Calculated properties

freestanding Hf0.5Zr0.5O2 membrane with (112) faces and 8 cation layers, derived from the tetragonal P42/nmc polymorph, indexing basis (a, b, c) = (3.6, 3.6, 5.2) Å, interleaved Hf and Zr planes, ε_∥ = +1.5% (biaxial), both faces bare
functional: HSE06 on r²SCAN+rVV10 geometries
remark: not checked against measurements; it may have no barrier to the lower form; only metastable
surface energy γ (mean of both faces, relative to the equally strained crystal): 1.6 J/m^2
total energy referenced to the zero-strain bulk monoclinic phase (space group P21/c): 602.6 meV per cation
magnitude of the vacuum potential step across the slab: 0.00 eV

unsupported (010) thin film of polar orthorhombic HfO2 (space group Pmn21) with a thickness of 2 metal-atom layers, indices based on a 3.4 × 5.1 × 3.8 Å unit cell, bare surfaces
functional: one-shot HSE06 on r²SCAN+rVV10 orbitals and geometries
remark: not checked against measurements
surface energy γ (mean of both faces): 0.7 J/m^2
E_rel (reference: bulk monoclinic P21/c): 730.9 meV per cation
energy of the uncleaved crystal above the bulk monoclinic phase (space group P21/c): 136.2 meV per cation

a free-standing (010) film of 6 cation layers cut from monoclinic (P21/c) ZrO2, 1×2 cell, bare
functional: HSE06 on r²SCAN+rVV10 geometries
remark: not checked against measurements
surface energy γ (mean of both faces): 1.3 J/m^2
E_rel (reference: bulk monoclinic P21/c): 361.0 meV per cation
magnitude of the vacuum potential step across the slab: 0.00 eV